Computed values

r²SCAN run on Cu₂CdSnSeTe₃ (Cm) finished: shortest distance from Te to its first shell of neighbours = 2.576 Å, longest distance from Te to its first shell of neighbours = 2.844 Å
r2SCAN+D3(BJ) run on Hf2S2SeTe (Cm) finished: shortest distance from Te to its first shell of neighbours = 2.876 Å, longest distance from Te to its first shell of neighbours = 2.879 Å
GGA-PBEsol run on BiSbSeTe₂ (C2) finished: shortest distance from Te to its first shell of neighbours = 2.905 Å, longest distance from Te to its first shell of neighbours = 3.124 Å
r²SCAN run on SnGe₅Se₅Te (P2/m) finished: shortest distance from Te to its first shell of neighbours = 2.904 Å, longest distance from Te to its first shell of neighbours = 2.925 Å
r2SCAN+rVV10 run on PtTaNbTe6 (Cm) finished: shortest distance from Te to its first shell of neighbours = 2.616 Å, longest distance from Te to its first shell of neighbours = 2.952 Å
r2SCAN+D3(BJ) run on PtTa₂Te₆ (C2/m) finished: shortest distance from Te to its first shell of neighbours = 2.667 Å, longest distance from Te to its first shell of neighbours = 2.874 Å
GGA-PBEsol run on V₃Te₄ (C2/m) finished: shortest distance from Te to its first shell of neighbours = 2.597 Å, longest distance from Te to its first shell of neighbours = 2.872 Å
r²SCAN run on TlGeTe3 (P21/m) (remark: doubtful: the cell's symmetry or starting geometry may have kept it from a lower structure) finished: shortest distance from Te to its first shell of neighbours = 2.807 Å, longest distance from Te to its first shell of neighbours = 3.986 Å
r2SCAN+D3(BJ) run on Ta₂Te₃ (C2/m) finished: shortest distance from Te to its first shell of neighbours = 2.774 Å, longest distance from Te to its first shell of neighbours = 2.890 Å
rev-vdW-DF2 run on ordered PdTe₀.₅Se₁.₅ (Pc) finished: shortest distance from Te to its first shell of neighbours = 2.656 Å, longest distance from Te to its first shell of neighbours = 2.701 Å